We ran rev-vdW-DF2 on substitutional bismuth on the antimony site in Mn2Pd4SnSb (R-3m) (substitution level 1/4) (remark: doubtful: it includes the strain energy of another functional's geometry) and found that its substitution energy E_sub is 0.58 eV.

When substitutional iron on the gallium site (site 1 of 6) in InGa6P3As4 (R3m) (substitution level 1/18) is calculated with r2SCAN+rVV10 (remark: doubtful: it includes the strain energy of another functional's geometry), the substitution energy E_sub is 1.66 eV.

We ran r2SCAN+rVV10 on Au substituting for Pt in Zr2Pt2AlBi (Fdd2) (1 in 8) and found that its substitution energy E_sub is 2.18 eV.

When substitutional lead on the gallium site in AgZn2GaSe4 (Pm) (substitution level 1/4) is calculated with SG4 (remark: doubtful: it includes the strain energy of another functional's geometry), the substitution energy E_sub is 0.89 eV.